Formula	Symmetry	System	Theory	Remark	Result
Ti3V2Si3	P63/mcm, No. 193	(11-22) surface plane	r2SCAN	-	surface energy 2.38 J/m2
W26C27	P-6m2, No. 187	(11-20) surface plane	r2SCAN	-	work function 5.08 eV
Mg22SnTe24	Pmm2, No. 25	-	r2SCAN	-	bulk modulus 34 GPa
corundum-type Mg4Ta2O9	P-3c1, No. 165	-	r2SCAN	-	density 6.20 g/cm³; energy above competing phases -24 meV/atom; cohesive energy 6.32 eV/atom
Sr3N2H4	R-3m	-	derived from HSE06, and from the study of doping limits (r²SCAN+rVV10, against HSE06's band edges)	-	span between the two doping limits 0.24 eV
Ca4As2Se	R-3m, No. 166	neutral selenium vacancy, under selenium-rich conditions	r2SCAN	-	formation energy 5.00 eV
SrGd3YSi3O13	P63	-	r2SCAN	the magnetic order is undecided	magnetic moment 0.00 μB/atom
BaMo2O5	P2/m, No. 10	-	a learned potential, on a structure that the potential relaxed and DFT didn't	-	volume by a learned potential, on a structure that it relaxed and DFT didn't 12.08 Å³ per atom; formation energy by a learned potential, on a structure that it relaxed and DFT didn't -2.417 eV per atom; energy above rivals by a learned potential, on a structure that it relaxed and DFT didn't 0.0 meV per atom
BiRuO5	P1, No. 1	-	r²SCAN+rVV10	-	density 5.87 g/cm³; energy above competing phases 158 meV/atom; cohesive energy 4.28 eV/atom
RbGa3O5	Pbcm, No. 57	(100) surface plane	r2SCAN	-	surface energy 0.55 J/m2
Fe4GaSb	P-62m, No. 189	-	r2SCAN	-	largest atomic moment 2.71 μB; magnetisation 1.20 T; size of the spin polarisation at Fermi level 49 %; lead of parallel spins over the best other order 25 meV per magnetic atom
CaFe3Ti4O12	Im-3, No. 204	-	HSE06	-	formation energy -2.71 eV/atom
SmZnAsO	R-3m, No. 166	-	HSE06	-	density 6.96 g/cm³; energy above competing phases 11 meV/atom
Na3CaMg5Al3P8	P1	-	r2SCAN	-	volume 20.9 Å³/atom
Ba2Pt2ZnIn	P-4m2, No. 115	-	r2SCAN	-	formation energy -0.70 eV/atom
Cs3Rh2Se4	C2/c, No. 15	-	r2SCAN	-	bulk modulus 21 GPa